According to G₀W₀@r²SCAN (with r²SCAN's spin-orbit coupling added), monoclinic Mo₂SiSe₂S₄ in No. 12 has a calculated least direct gap by G0W0 with spin-orbit coupling of 1.06 eV and a calculated excess of the least direct gap over the band gap by G0W0 with spin-orbit coupling of 0.00 eV.
According to G₀W₀@r²SCAN (with r²SCAN's spin-orbit coupling added), trigonal ordered CaIn₂As₁.₅P₀.₅ in No. 156 has a calculated least direct gap by G0W0 with spin-orbit coupling of 0.87 eV and a calculated excess of the least direct gap over the band gap by G0W0 with spin-orbit coupling of 0.00 eV.
According to G₀W₀@r²SCAN (with r²SCAN's spin-orbit coupling added), NbOCl in R3m has a calculated least direct gap by G0W0 with spin-orbit coupling of 1.28 eV and a calculated excess of the least direct gap over the band gap by G0W0 with spin-orbit coupling of 0.11 eV.
According to G₀W₀@r²SCAN (with r²SCAN's spin-orbit coupling added), tetragonal Sr₄Bi₂Te in No. 122 has a calculated least direct gap by G0W0 with spin-orbit coupling of 1.45 eV and a calculated excess of the least direct gap over the band gap by G0W0 with spin-orbit coupling of 0.00 eV.